DFT results

Compound; Symmetry; System; Method; Mean atomic volume [A^3/atom]
Tl2SnHg2Te4; #12; -; LDA; 31
ordered Mg0.5Hg0.5S; #122; -; r²SCAN; 24
La2YSnN; #123; -; AM05; 24
HgPbS2; #115; under 0.5 GPa; LDA; 29